monoclinic NaOH, ε_[010] = +3%, uniaxial
functional: PBEsol
calculated energy gap: 2.92 eV

α-PbO [P4/nmm]
functional: GW (G0W0 from PBE)
calculated energy gap: 1.78 eV
lab value: band gap = 1.92 eV (α-PbO litharge, tetragonal)

ScHf<sub>2</sub>NbO<sub>8</sub> [Cmm2]
functional: LDA
calculated energy gap: 2.71 eV

cubic NaTaO3 [Pm-3m], +4.5% shear strain between [110] and [001]
functional: PBE
calculated energy gap: 2.24 eV
lab value: unstrained NaTaO3 (orthorhombic perovskite, Pnma): band gap = 4.0 eV

AlBNP [P3m1]
functional: revTPSS
calculated energy gap: 0.00 eV

ordered Sn<sub>0.25</sub>Ge<sub>0.75</sub>Se [Pm], ε_[010] = -1.5%, uniaxial
functional: rev-vdW-DF2
calculated energy gap: 0.55 eV

Cd<sub>3</sub>Se<sub>2</sub>Te [P3m1]
functional: HSE06@PBE
calculated energy gap: 0.84 eV

In<sub>3</sub>Se<sub>2</sub>S, atomically thin sheet, under an in-plane biaxial strain of +1.5%
functional: HSE06@PBE
calculated energy gap: 2.02 eV